Task: estimate the r²SCAN result for MgZnPt₂O₆ (No. 146).
Answer: total (electronic + ionic) dielectric constant 12.5

Q: What does r²SCAN give for Lu2Sn2O7 (Fd-3m)?
A: The total (electronic + ionic) dielectric constant is 20.9.